r²SCAN with HSE06 band edges predicts that a F vacancy (V_F) in Au2 F8 Zn1 (No. 14) (crystallographic site 4e, x/a = 0.07, y/b = 0.1, z/c = 0.19) (remark: further charges may be stable) has a (0/+1) defect level above the top of the valence band of 1.52 eV, a (0/+1) defect level below the bottom of the conduction band of 2.40 eV, a (-1/0) defect level above the top of the valence band of 3.79 eV and a (-1/0) defect level below the bottom of the conduction band of 0.13 eV.
r²SCAN with HSE06 band edges gives Li incorporated on the Mg sublattice (Li_Mg) in B5 I1 Mg8 N10 (No. 74) (8i site at (0.2, 0.25, 0.03)) (remark: further charges may be stable) a ZPL position for electron capture by a center of charge 0 of 2.79 eV, an E_rel (e⁻ capture at q = 0) of 0.71 eV, an average vibrational quantum for electron capture by a centre of charge 0 of 78 meV, a Huang–Rhys factor S (lower bound, electron capture, q = 0) of 9.1, a classical electron capture barrier for charge state 0 of 1.52 eV and an emission maximum assuming radiative electron capture by a center of charge 0 of 2.08 eV.
r2SCAN meta-GGA predicts that the (10-10) surface of Ti3NbAl2C2 (P3m1) (ending in Al (out of TiNbAl) over 2 Ti (out of Ti2Al) and 2 C) has a work function of 4.1 eV.
r²SCAN+rVV10 with HSE06 band edges gives Al1 In7 P8 (No. 216) a p-type doping limit above the VBM of -0.21 eV and an n-type doping limit below the CBM of -0.54 eV.
r2SCAN meta-GGA predicts that a randomly substituted solid solution of SrTiₓRu₁₋ₓO₃ (x = 0.5) (No. 221) has a formation energy of -2.8 eV per atom.
r2SCAN meta-GGA gives the As2 Rh5 Sr1 (103) surface (No. 71) (outermost layer As, subsurface 2 Rh) a change in distance of the outermost As atoms from the slab midplane on relaxation of -0.04 Å.
r²SCAN with HSE06 band edges gives Cr on Zn's site in CuZnGaSe3 (Cm) (in the growth that favours it most) a formation energy E_f of the defect with charge +2 for a Fermi level at the top of the valence band of 1.48 eV, a formation energy E_f of the defect with charge +1 for a Fermi level at the top of the valence band of 0.75 eV, a formation energy E_f of the defect with charge 0 for a Fermi level at the top of the valence band of 1.02 eV and a formation energy E_f of the defect with charge -1 for a Fermi level at the top of the valence band of 2.15 eV.
r²SCAN with HSE06 band edges predicts that a Ga-on-Nd antisite (Ga_Nd) in NdGa₃(BO₃)₄ (neodymium gallium borate) (No. 155) (remark: further charges may be stable; 4f levels left out) has a (-2/0) defect level above the top of the valence band of 4.44 eV and a (-2/0) defect level below the bottom of the conduction band of 2.20 eV.
DD-RSH-CAM gives Mn incorporated on the Ca sublattice (Mn_Ca) in Ca4 F2 O7 Si2 (No. 14) (crystallographic site 4e, x/a = 0.03, y/b = 0.08, z/c = 0.32) (remark: further charges may be stable) a (+1/+3) defect level above the top of the valence band of 0.81 eV, a (+1/+3) defect level below the bottom of the conduction band of 8.11 eV, a (0/+1) defect level above the top of the valence band of 2.90 eV and a (0/+1) defect level below the bottom of the conduction band of 6.01 eV.
r2SCAN meta-GGA predicts that a Si–N defect pair (Si_Ga–N_P) in zinc-blende gallium phosphide has a (0/+1) defect level above the top of the valence band of 1.41 eV and a (-1/0) defect level above the top of the valence band of 1.57 eV.
r²SCAN with HSE06 band edges gives Mg incorporated on the In sublattice (Mg_In) in chalcopyrite copper indium sulfide (at the defect's most favorable μ limit) a formation energy E_f of the defect with charge 0 for a Fermi level at the top of the valence band of 0.84 eV and a formation energy E_f of the defect with charge -1 for a Fermi level at the top of the valence band of 0.91 eV.
r2SCAN meta-GGA gives the (100) surface of TmIr2 (Fd-3m) (ending in half a plane of Tm over 2 Ir) a work function of 4.0 eV.